Simulation summary

- Y5Si4 (space group Cmce): r²SCAN density 4.32 g/cm³, energy above competing phases 16 meV/atom, cohesive energy 5.20 eV/atom, states at Fermi level 0.43 per eV per atom; vs expt.: Y5Si4 (phase not stated): density = 4.51 g/cm³ (X-ray)
- Hf₂TiN (space group P6₃/mmc), (101̄0) surface plane: r²SCAN work function 3.83 eV
- Ag₂CdSiSe₃S (space group Pmn2₁): r²SCAN net moment 0.00 μB/atom
- Sc₇Al₃ (space group Immm), (105) surface plane: r²SCAN work function 3.73 eV
- Li₂TiO₃ (space group C2/m), element: Li: harmonic phonons in HSE06 (as a correction to r2SCAN's) root-mean-square displacement of Li along one axis at 0 K by HSE06 0.0913 Å, root-mean-square displacement of Li along one axis at 298 K by HSE06 0.129 Å
- 2H-CuAlO₂: HSE lattice thermal conductivity along a at 300 K by the Boltzmann equation in HSE06 51.42 W/(m K), lattice thermal conductivity along b at 300 K by the Boltzmann equation in HSE06 51.42 W/(m K), lattice thermal conductivity along c at 300 K by the Boltzmann equation in HSE06 78.91 W/(m K), free path beyond which half of the heat is carried at 300 K by the Boltzmann equation in HSE06 77.0 nm, mean lattice thermal conductivity with one isotope of each element at 300 K by the Boltzmann equation in HSE06 61.83 W/(m K), share of the heat-carrying phonons' scattering that is by four-phonon collisions at 300 K by the Boltzmann equation in HSE06 6.8 %; vs expt.: CuAlO2 (delafossite, R-3m): thermal conductivity = 3.5 W/(m K) (298 K, bulk material), thermal conductivity = 3.5 W/(m K) (298 K)
- PbTiO₃ (space group R3̄): HSE06+D3 (remark: with a line 92% as strong at 280 cm⁻¹) frequency of the strongest infrared line in HSE06 391 cm⁻¹
- ZnV13O18 (space group P1): r2SCAN+U largest atomic moment 1.93 μB, magnetisation 0.00 T, lead of parallel spins over the best other order -90 meV per magnetic atom
- Ti3V2Mn3 (space group Immm): r²SCAN bulk modulus 101 GPa
- half-Heusler YPtBi: r2SCAN+rVV10 energy of formation -1.16 eV/atom
- Zr₅Si₃N (space group P6₃/mcm): r²SCAN spin polarisation of the current, negative for the minority spin 0.00 %, lowest plasma frequency of any direction 2.24 eV, highest plasma frequency of any direction 3.27 eV, resistivity times mean free path 27.4 10⁻¹⁶ Ω m², resistivity times mean free path, along the best axis 19.0 10⁻¹⁶ Ω m², resistivity times mean free path, along the worst axis 35.2 10⁻¹⁶ Ω m²
- TiNb₃O₆ (space group R3̄): HSE computed band gap 1.39 eV
- YFeCo₃B (space group P6/mmm): r²SCAN bulk modulus 162 GPa
- alpha-Ga2O3 (space group R-3c): phonons at Γ and the response to a field (r2SCAN) static permittivity, as AMSET was given it 14.2, polar phonon's effective energy 80 meV
- VSe (space group P6₃/mmc): r²SCAN energy of formation -1.06 eV/atom
- InTa3O9 (space group P21/m), temperature: 300: HSE lattice thermal conductivity along c at 300 K by the Boltzmann equation in HSE06 1.90 W/(m K)
- CaLa₂Te₄ (space group I4̄2d), (213) surface plane: r2SCAN+rVV10 surface energy 0.66 J/m2
- YMg2In3 (space group Immm): r²SCAN density 5.26 g/cm³, energy above competing phases 123 meV/atom, cohesive energy 2.72 eV/atom, states at Fermi level 0.41 per eV per atom
- PtSi (space group P2₁3): G₀W₀@r2SCAN lifetime of electrons at 2 eV by G0W0 9.5 fs, inelastic mean free path of electrons at 2 eV by G0W0 7.8 nm, inelastic mean free path of electrons at 5 eV by G0W0 2.0 nm, lifetime of holes at 2 eV by G0W0 18.0 fs, inelastic mean free path of holes at 2 eV by G0W0 9.7 nm
- HfZrS₆ (space group Pm): r2SCAN+rVV10 shear modulus 27 GPa, Young's modulus 68 GPa
- Ti₂V₂C₃ (space group C2/m): r2SCAN, for the best-conducting or the mean polarisation (remark: above a zero of ε1 at 0.85 eV that is too damped to count) energy of the lowest plasmon for the best-conducting or the mean polarisation 12.52 eV
- rocksalt MgS, anion: S: HSE energy of hydrolysis to H2S -0.26 eV per H₂O
- Ti₃InC₂ MAX phase: r²SCAN density 5.84 g/cm³, energy above competing phases -16 meV/atom, cohesive energy 6.16 eV/atom, states at Fermi level 0.28 per eV per atom
- HfVSi (space group P4/nmm), (111) surface: r²SCAN work function 4.41 eV